Cl4 Sb4 Se3 Te1 [P3m1] was studied in HSE06+D3, where its calculated minimum direct band gap equals 1.659 eV and its harmonic average of the effective mass of holes over crystal directions equals 1.036 m_e.
Within DD-RSH-CAM, Ca2 Cl2 Hg1 O2 [C2/m] is found to have a calculated minimum direct band gap of 6.632 eV.
Within N12-SX, WMo2Se4Te2 [P3m1] (+3.6% uniaxial strain along [11-20]) is found to have a calculated minimum direct band gap of 0.878 eV.
ordered Sn₀.₅Si₃.₅C [Cm] (under biaxial strain of +0.8% in the (001) plane) was studied in HSE06 (remark: doubtful), where its calculated minimum direct band gap equals 0.811 eV.
Within HISS+SOC, K2Al3 [I4/mmm] (on the lattice of K2In3) is found to have a calculated minimum direct band gap of 0.731 eV.
Within HSE06, Ba2 Ni1 Pt1 S6 [P3m1] (remark: doubtful) is found to have a calculated minimum direct band gap of 1.115 eV.
Al2 Ga1 In3 P6 [C222] was studied in r2SCAN, where its calculated minimum direct band gap equals 1.914 eV.
Bi1 Cu1 Li2 S4 [I4̄2m] was studied in PBEsol0, where its calculated minimum direct band gap equals 1.290 eV.
Within TPSSh, Ag1 B2 Li1 S4 [I4̄] (shear strain of +1.12% between the [110] and [001] directions) is found to have a calculated minimum direct band gap of 3.247 eV.
Within DD-RSH-CAM, Ca1 O6 Sr5 [C2/m] (under biaxial strain of -3% in the (010) plane) is found to have a calculated minimum direct band gap of 6.266 eV.
Within rev-vdW-DF2, F3 N1 S1 [Pnma] is found to have a calculated minimum direct band gap of 3.830 eV.
Al1 O4 V1 [I4₁/amd] was studied in HSE06, where its calculated minimum direct band gap equals 4.623 eV and its median optical transition energy equals 8.565 eV.
Within PBEsol, AgLaO2 [R-3m] is found to have a calculated minimum direct band gap of 2.971 eV.
Al1 In4 P4 Sb1 [Imm2] was studied in HSE06, where its calculated minimum direct band gap equals 1.099 eV.
Cu2 S2 Si1 Te2 Zn1 [C2] was studied in PBEsol, where its calculated minimum direct band gap equals 0.724 eV.
Within HSE06, Sr2NH [Fd-3m] is found to have a calculated minimum direct band gap of 2.544 eV and a harmonic average of the effective mass of holes over crystal directions of 4.225 m_e.
Within HSE06+D3, C1 F1 N1 [Imm2] (remark: doubtful) is found to have a calculated minimum direct band gap of 7.858 eV and a harmonic average of the effective mass of holes over crystal directions of 4.485 m_e.
Within HSE06, Al3 As2 Ga3 P4 [P3m1] is found to have a calculated minimum direct band gap of 2.367 eV, a VRH shear modulus G of 50.99 GPa, a Hill Young's modulus EH of 127.1 GPa, an elastic stiffness c11 of 160.4 GPa, an elastic stiffness c12 of 49.88 GPa and an elastic stiffness c13 of 40.25 GPa.
Cu2 Hg1 S2 Se1 Si1 Te1 [Cm] was studied in BEEF-vdW, where its calculated minimum direct band gap equals 0.296 eV.
Within HSE06+D3, As1 Br1 C1 [R3m] is found to have a calculated minimum direct band gap of 4.120 eV and a harmonic average of the effective mass of holes over crystal directions of 1.333 m_e.
Pb3SnSe4 [C2/m] (at 3 GPa) was studied in PBE0, where its calculated minimum direct band gap equals 0.713 eV.
Within HSE12s, O4 Si1 Ti1 [Cmmm] (using the GeSiO₄ cell parameters) is found to have a calculated minimum direct band gap of 3.102 eV.
Ca2 Mg1 Se3 [Immm] was studied in M08-SO, where its calculated minimum direct band gap equals 5.310 eV.
Within HSEsol, Mg4ZnHgAs4 [P3m1] (-4.5% uniaxial strain along [0001], other dimensions held) is found to have a calculated minimum direct band gap of 0.847 eV and a median optical transition energy of 3.844 eV.